Computed values

We ran SevenNet-0 (machine-learned potential) on ordered Ge0.5Si0.5O2 [P3] (P3 order with 50% unlike pairs) and found that its energy relative to the ordered P321 structure is 4.277 meV atom⁻¹.